Simulation summary

Crystal  Space group  Case  Method  Remark  Bulk modulus [GPa]  experiment
HgAt₂  I-42d  -  HISS  -  6  -
TiCaH₄  R-3m  -  MACE-MPA-0 (machine-learned potential)  -  68  -
Co₂AgTi  P4/mmm  -  r²SCAN  doubtful  156  -
Ru₃Hf₃GeSi₂  P-62m  -  SevenNet-0 (machine-learned potential)  -  188  -
fcc Ar  Fm-3m  -  DFT-LDA  -  7  bulk modulus 2.7 GPa (fcc, low temperature)
Zn₂Hg₃S₅  Cm  -  Stillinger-Weber (force field)  -  75  -
Bi₃O₄Cl  P4/mmm  -  MACE-MPA-0 (machine-learned potential)  -  66  -
In₃PdIrHf₃  P-6  -  SevenNet-l3i5 (machine-learned potential)  -  114  -
OsCrTa₂  P4/mmm  -  r²SCAN  -  274  -
Ac2SeH4  R-3m  on the lattice of Ac2SH4  r²SCAN  -  76  -
YOI  R-3m  -  PET-OMAD-S+D3(BJ) (machine-learned potential)  -  49  -
Al₃InPAs₃  P3m1  -  PET-MAD-S 1.6 (machine-learned potential)  -  68  -
SrCaAu2Sn2  P-3m1  -  PET-OMat-S (machine-learned potential)  -  48  -
CdLi₂SiTe₄  I-42m  -  PET-MAD-S 1.6 (machine-learned potential)  -  29  -
Mn₂CaCs₂Te₄  C2/m  -  PET-OMat-S (machine-learned potential)  not the ground state  18  -
TiCoCu  P4/nmm  -  MACE-MPA-0 (machine-learned potential)  -  149  -
Rb2TaBr6  Fm-3m  on the lattice of Cs2TaBr6  r²SCAN  -  8  -
Al₃RhMg₂  R-3m  -  PET-MAD-S 1.6 (machine-learned potential)  -  87  -
NbLi₃O₄  I-42m  -  PET-OMat-S (machine-learned potential)  -  59  -
CS₂  P4₂/mnm  P = 0.5 GPa  r2SCAN+D3(BJ)  -  9  -
Ni₃Ru₄Cu  P2/m  -  HSE  -  257  -
Pb₄GeS₂Se₃  R-3m  -  PET-OMat-S (machine-learned potential)  -  48  -
Pt₉Fe₂Mn  P4/mmm  -  MACE-MPA-0 (machine-learned potential)  not the ground state  240  -
Pd₁₂Ta  Im-3  -  EAM (force field)  -  177  -